First-principles data

| Compound | System | Functional | Remark | Result |
|---|---|---|---|---|
| CH3CHC/Ru(10-15) | - | rev-vdW-DF2 | this method missed its lab check | formation energy (against CH4(g) and H2(g)) 1.63 eV |
| Mo(cyclo[CCHCHCHCHCH])(C6H6) adsorbed on Mo(110) precovered with 11.4 O per nm² | surface cell area 1.75 nm² | rev-vdW-DF2 | this method missed its lab check on clean surfaces; the layer rearranges into a higher form than its reference, and a lower one may exist; the layer has a lower arrangement that the search missed | formation energy (against Mo(s), CH4(g) and H2(g)) 11.38 eV |